Simulation summary

Sc₆Ge₂TeS₃ (space group C2/m) | DFT (r2SCAN) | average Sc Bader charge: 1.62 e | average Ge Bader charge: -1.88 e | average Te Bader charge: -1.31 e | average S Bader charge: -1.55 e
Ba3Au4Ge2 (space group C2/m) | DFT (r2SCAN) | average Ba Bader charge: 1.35 e | average Au Bader charge: -0.81 e | average Ge Bader charge: -0.40 e
BaPd₄Au₈ (space group I4/mmm) | DFT (r2SCAN) | average Ba Bader charge: 1.39 e | average Pd Bader charge: -0.03 e | average Au Bader charge: -0.16 e
Sr₂PdPt₃Sb₄ (space group P4̄m2) | DFT (r2SCAN) | average Sr Bader charge: 1.45 e | average Pd Bader charge: -0.53 e | average Pt Bader charge: -1.11 e | average Sb Bader charge: 0.24 e
Sr₃MnSb₂O₉ (space group P3̄m1) | r2SCAN+U | average Sr Bader charge: 1.65 e | average Mn Bader charge: 1.61 e | average Sb Bader charge: 3.05 e | average O Bader charge: -1.41 e
Sr₆PdSb₂ (space group P6̄2m) | r2SCAN+rVV10 | average Sr Bader charge: 1.21 e | average Pd Bader charge: -2.93 e | average Sb Bader charge: -2.18 e
CrTh₃N₆ (space group Cmc2₁) | DFT (r2SCAN) | average Cr Bader charge: 1.79 e | average Th Bader charge: 2.50 e | average N Bader charge: -1.55 e
Ba₂ZnBi₃ (space group Pmm2) | r2SCAN+rVV10 | average Ba Bader charge: 1.29 e | average Zn Bader charge: -0.14 e | average Bi Bader charge: -0.82 e